Formula & Space group & System & Theory & Remark & Surface energy [J/m²] \\
\hline
GeSiB38As38 & P1 & (10-1-1) surface & DFT (r2SCAN) & may be polar & 1.7 \\
TaNbRe2 & Fm-3m & (110) surface & DFT (r2SCAN) & - & 3.3 \\
ReTcB4 & Pmma, no. 51 & (001) face & DFT (r2SCAN) & - & 3.1 \\
CsRb2Hf3Ge3TaO16 & Cm, no. 8 & (110) face & DFT (r2SCAN) & - & 0.7 \\